According to HSE, O vacancy near the amorphous HfO₂/amorphous InGaZn₄O₇ interface (0.6 Å into the amorphous InGaZn4O7 from interface 1, total charge 0, reaction: the O vacancy + H2 → 2 H on its cations) (remark: one path at one site in one model; the H2 is bound to the site; the products have a lower arrangement; not checked against measurements) has a final-state energy, E_FS, with the bare neutral site and H₂ in the gas phase as the energy zero of -0.03 eV.
According to scalar-relativistic ωB97M-V, an isolated pair of neutral Ti and La atoms (lowest electronic state found, classical scattering by the repulsive part of the potential, by centre-of-mass energy) (remark: not checked against measurements) has a momentum transfer cross-section σ_mt at a collision energy of 100 eV of 4.50 Å², a momentum transfer cross-section σ_mt at a collision energy of 300 eV of 2.80 Å², a momentum transfer cross-section σ_mt at a collision energy of 1000 eV of 1.47 Å² and a momentum transfer cross-section σ_mt at a collision energy of 3000 eV of 0.764 Å².
At the PBEsol on rescaled r2SCAN geometries level, a freestanding (100) thin film (t = 0.75 nm) of RuAl (space group Pm3̄m) (5 atomic layers, both faces Al-terminated, with 5.6 Cl atoms/nm² adsorbed in an ordered layer on the top face, 300 K, current along [011]) (remark: not checked against measurements) shows a width-normalized ballistic conductance of 6.01 G₀/nm, a ballistic conductance normalised to cross-sectional area of 0.626 ×10¹⁵ S/m², a (G_bal/A)/(G_bal/A)_bulk of 0.457, an electrical conductivity normalized to the bulk value for the same constant relaxation time of 0.440 and a ballistic conductance relative to the clean film along the same crystal direction of 1.29.
According to ωB97M-V//ωB97X-D3(BJ), gaseous MoOClI (name: chloroiodooxomolybdenum) (remark: not checked against measurements; probably a little low, as the bonds to iodine come out too short) has an EA_v of 2.22 eV and a negative-ion vertical detachment energy of 2.39 eV.